Compound & Space group & Method & in-plane effective electron mass m*$_e$,∥ [mₑ] & Density of states effective mass for electrons [mₑ] & Conduction band effective density of states N$_c$ at 300 K [cm^-3] & Energy distance from the lowest conduction band to the next [eV] & Valence-band hole effective mass [mₑ] & in-plane hole mass [mₑ] \\
\hline
SbSe$_2$ & C2/m, #12 & r2SCAN+rVV10 & 0.31 & 0.51 & 9e+18 & 0.53 & 0.48 & 0.35 \\